{"compound": "antiperovskite Ce₃AlC", "method": "r²SCAN", "L*": 76, "CIE a*": 2, "b* value": 7, "metric chroma C*_ab": 7}
{"compound": "Mg2Pd2CuZn5", "space_group": "P4/mbm", "method": "r²SCAN", "L*": 91, "CIE a*": -1, "b* value": 9, "metric chroma C*_ab": 9}
{"compound": "NaI2", "space_group": "C2/c", "method": "r2SCAN+rVV10", "L*": 66, "CIE a*": -1, "b* value": 1, "metric chroma C*_ab": 2}
{"compound": "Ni₁₂Cu₂Si₇", "space_group": "P-6", "method": "r²SCAN", "L*": 77, "CIE a*": 0.00, "b* value": 7, "metric chroma C*_ab": 7}
{"compound": "Ta₆NbGa", "space_group": "Pm-3", "method": "r²SCAN", "L*": 82, "CIE a*": -1, "b* value": 4, "metric chroma C*_ab": 4}
{"compound": "TiNbMoIr", "space_group": "F-43m", "method": "r²SCAN", "L*": 84, "CIE a*": 3, "b* value": 2, "metric chroma C*_ab": 4}
{"compound": "Y₂Sc₂Sn₂C", "space_group": "I4/mmm", "method": "r²SCAN", "L*": 76, "CIE a*": -2, "b* value": 10, "metric chroma C*_ab": 10}
{"compound": "La₂MgRh₃P₄", "space_group": "P-4m2", "method": "r²SCAN", "L*": 68, "CIE a*": 4, "b* value": 0.00, "metric chroma C*_ab": 4}
{"compound": "Sc₃RhZn₈", "space_group": "R3m", "method": "r²SCAN", "L*": 78, "CIE a*": 2, "b* value": 4, "metric chroma C*_ab": 5}
{"compound": "Zr3SiO", "space_group": "Cmcm", "method": "r²SCAN", "L*": 77, "CIE a*": -2, "b* value": 6, "metric chroma C*_ab": 7}
{"compound": "Rh2Ge3", "space_group": "C2/m", "method": "r²SCAN", "L*": 76, "CIE a*": -1, "b* value": 3, "metric chroma C*_ab": 3}
{"compound": "La₂PdAu₃Si₄", "space_group": "P-4m2", "method": "r²SCAN", "L*": 76, "CIE a*": -1, "b* value": -1, "metric chroma C*_ab": 1}